Calculated properties

formula & symmetry & case & theory & remark & E$_{f}$ [eV] \\
\hline
Mo4NiCuAl10 & Pmmm & neutral Mo vacancy (site 1 of 3), 32-atom cell, from the pure elements & optPBE-vdW & doubtful: it includes the strain energy of another functional's geometry & 1.59 \\
La$_{8}$AuZn$_{2}$ intermetallic & P-1 & neutral Au-on-Zn antisite (AuZn), 33 atoms per supercell, pure elements as reference & DFT-HSE06 & doubtful: it includes the strain energy of another functional's geometry & -0.95 \\
Cu6Zn6In & C2/m & neutral Zn vacancy (site 1 of 3), 26-atom cell, from the pure elements & DFT-PBEsol & doubtful & 0.81 \\
CoNi$_{6}$Ge$_{4}$ (cobalt nickel germanide) & P3m1 & neutral Ge monovacancy (VGe) (next to 8 Ni), 33 atoms per supercell, pure elements as reference & DFT-r2SCAN & - & 2.58 \\